Computed values

When the intermediate in the aqueous cleavage of the Si-O bond of Si(OH)3-OSiH3 (a cluster model of SiO2) by water (no further explicit waters, etchant at 1 mol/L, associative path; at this point: adduct) is calculated with ωB97M-V/SMD//B3LYP-D4, the Si-O WBO (bond to leaving group) is 0.59, the q_IAO(central Si) is 1.90 e and the IAO charge q(O) of the leaving atom is -1.05 e.

We ran ωB97M-V/SMD//B3LYP-D4 on the second intermediate in the aqueous cleavage of the Si-O bond of Si(OH)3-OSn(OH)3 (a cluster model of a silicate of Sn) by water (helped by H3PO4) (3 further explicit waters, etchant at 1 mol/L, associative path; at this point: adduct) and found that its Si-O WBO (bond to leaving group) is 0.63, its q_IAO(central Si) is 1.90 e and its IAO charge q(O) of the leaving atom is -0.87 e.

When the second transition state in the aqueous cleavage of the Si-O bond of Si(OH)3-OTi(OH)3 (a cluster model of a silicate of Ti) by acid hydrolysis with H3O⁺ (3 further explicit waters, etchant at 1 mol/L, associative path; at this point: H transfer) is calculated with ωB97M-V/SMD//B3LYP-D4, the Si-O WBO (bond to leaving group) is 0.53, the q_IAO(central Si) is 1.89 e and the IAO charge q(O) of the leaving atom is -0.75 e.

When the SiF₃–OSi(CH₃)₃ molecule in water (before any attack on the bond shown by the dash) is calculated with ωB97M-V/SMD//B3LYP-D4, the Si-O WBO (bond to leaving group) is 0.84, the q_IAO(central Si) is 2.14 e, the IAO charge q(O) of the leaving atom is -1.01 e, the HOMO energy is -10.622 eV and the energy of the lowest unoccupied molecular orbital (which may be diffuse) is 0.702 eV.

We ran ωB97M-V/SMD//B3LYP-D4 on the second intermediate in the aqueous cleavage of the Si-O bond of Si(OH)2F-OSi(OH)3 (a cluster model of SiO2) by NH3 (3 further explicit waters, etchant at 1 mol/L, associative path; at this point: adduct) and found that its Si-O WBO (bond to leaving group) is 0.58, its q_IAO(central Si) is 1.86 e, its IAO charge q(O) of the leaving atom is -1.05 e and its Si–N Wiberg index for the newly created bond is 0.44.

When the intermediate in the aqueous cleavage of the Si-O bond of Si(OH)3-OSi(OH)F2 (a cluster model of SiO2) by HF2⁻ (3 further explicit waters, etchant at 1 mol/L, associative path; at this point: adduct) is calculated with ωB97M-V/SMD//B3LYP-D4, the Si-O WBO (bond to leaving group) is 0.53, the q_IAO(central Si) is 1.92 e, the IAO charge q(O) of the leaving atom is -1.04 e and the Si–F Wiberg index for the newly created bond is 0.48.

When the first transition state for H₂SO₄-assisted hydrolysis of the Si–O bond in Si(OH)₃-OSiH₃ (SiO₂ cluster model) in aqueous solution (3 further explicit waters, etchant at 1 mol/L, its parts already together, associative path; at this point: Si-O forms and H transfer) is calculated with ωB97M-V/SMD//B3LYP-D4, the Si-O WBO (bond to leaving group) is 0.47, the q_IAO(central Si) is 1.89 e, the IAO charge q(O) of the leaving atom is -0.90 e and the Si-O Wiberg bond order (forming bond) is 0.37.

When the second transition state in the aqueous cleavage of the Si-O bond of Si(OH)3-OAl(OH)2(H2O) (a cluster model of a silicate of Al) by HF with H3O⁺ (3 further explicit waters, etchant at 1 mol/L, its parts already together, associative path; at this point: H transfer) is calculated with ωB97M-V/SMD//B3LYP-D4, the Si-O WBO (bond to leaving group) is 0.51, the q_IAO(central Si) is 1.92 e and the IAO charge q(O) of the leaving atom is -0.99 e.